{"compound": "triclinic CrAu₈Ag₂", "space_group": "#2", "method": "GGA-PBEsol", "remark": "not the ground state", "lowest optical phonon at the zone centre (negative if imaginary) [cm⁻¹]": 53.33}
{"compound": "Ca2IrZn6", "space_group": "P-3m1", "method": "PET-OMat-S (machine-learned potential)", "lowest optical phonon at the zone centre (negative if imaginary) [cm⁻¹]": 71.39}
{"compound": "trigonal RaSb₂O₆", "space_group": "#162", "method": "GGA-PBEsol", "lowest optical phonon at the zone centre (negative if imaginary) [cm⁻¹]": 75.93}
{"compound": "rhombohedral NiCu₃Al", "space_group": "#160", "method": "EAM (force field)", "lowest optical phonon at the zone centre (negative if imaginary) [cm⁻¹]": 51.57}
{"compound": "rhombohedral YLuO₃", "space_group": "#161", "method": "SevenNet-0+D3(BJ) (machine-learned potential)", "lowest optical phonon at the zone centre (negative if imaginary) [cm⁻¹]": 119.2}
{"compound": "tetragonal BaAu₂BiSb", "space_group": "#129", "method": "GGA-PBEsol", "lowest optical phonon at the zone centre (negative if imaginary) [cm⁻¹]": -34.47}
{"compound": "orthorhombic In₅PAs₄", "space_group": "#44", "method": "SevenNet-0 (machine-learned potential)", "lowest optical phonon at the zone centre (negative if imaginary) [cm⁻¹]": 44.31}
{"compound": "monoclinic Hf₄PtS₁₀", "space_group": "#12", "method": "rVV10", "lowest optical phonon at the zone centre (negative if imaginary) [cm⁻¹]": 38.46}
{"compound": "Hf3WC4", "space_group": "C2/m", "method": "GGA-PBEsol", "lowest optical phonon at the zone centre (negative if imaginary) [cm⁻¹]": 109.4}
{"compound": "rhombohedral Au₈AgZn₆", "space_group": "#148", "method": "PET-OMat-S (machine-learned potential)", "lowest optical phonon at the zone centre (negative if imaginary) [cm⁻¹]": 32.35}
{"compound": "orthorhombic Sc₂Ru₃Al", "space_group": "#65", "method": "PET-MAD-S 1.6 (machine-learned potential)", "lowest optical phonon at the zone centre (negative if imaginary) [cm⁻¹]": 107.0}
{"compound": "BaPt2GeBi", "space_group": "P21/m", "method": "PET-MAD-S 1.6 (machine-learned potential)", "lowest optical phonon at the zone centre (negative if imaginary) [cm⁻¹]": 34.17}
{"compound": "Sc3RhGa2", "space_group": "P4/mmm", "method": "PET-OMAD-S (machine-learned potential)", "lowest optical phonon at the zone centre (negative if imaginary) [cm⁻¹]": 100.7}
{"compound": "hexagonal IrRh₃Cu₃", "space_group": "#176", "method": "GGA-PBEsol", "lowest optical phonon at the zone centre (negative if imaginary) [cm⁻¹]": 112.0}
{"compound": "tetragonal NiAgCu₂", "space_group": "#139", "method": "GGA-PBEsol", "lowest optical phonon at the zone centre (negative if imaginary) [cm⁻¹]": 148.9}
{"compound": "monoclinic Ba₃Mg₂As₄", "space_group": "#12", "method": "SevenNet-l3i5 (machine-learned potential)", "lowest optical phonon at the zone centre (negative if imaginary) [cm⁻¹]": 52.91}
{"compound": "Sr5N2S2", "space_group": "C2/m", "method": "GGA-PBEsol", "lowest optical phonon at the zone centre (negative if imaginary) [cm⁻¹]": 65.39}
{"compound": "rhombohedral SrIn₂SnO₆", "space_group": "#148", "method": "GGA-PBEsol", "lowest optical phonon at the zone centre (negative if imaginary) [cm⁻¹]": 103.4}
{"compound": "orthorhombic V₂TaNbO₈", "space_group": "#71", "method": "GGA-PBEsol", "lowest optical phonon at the zone centre (negative if imaginary) [cm⁻¹]": -77.28}
{"compound": "rhombohedral Hf₂GaN", "space_group": "#166", "method": "GGA-PBEsol", "lowest optical phonon at the zone centre (negative if imaginary) [cm⁻¹]": 103.6}
{"compound": "monoclinic Y₄N₂Te₃", "space_group": "#12", "method": "PET-MAD-S 1.6 (machine-learned potential)", "lowest optical phonon at the zone centre (negative if imaginary) [cm⁻¹]": 48.02}
{"compound": "tetragonal KNa₄I₅", "space_group": "#139", "method": "PET-MAD-S 1.6+D3(BJ) (machine-learned potential)", "lowest optical phonon at the zone centre (negative if imaginary) [cm⁻¹]": 25.97}
{"compound": "tetragonal Zr₃Co₂Cu", "space_group": "#123", "method": "EAM (force field)", "lowest optical phonon at the zone centre (negative if imaginary) [cm⁻¹]": 102.6}
{"compound": "monoclinic RhAsP", "space_group": "#14", "method": "PET-OMAD-S (machine-learned potential)", "lowest optical phonon at the zone centre (negative if imaginary) [cm⁻¹]": 111.2}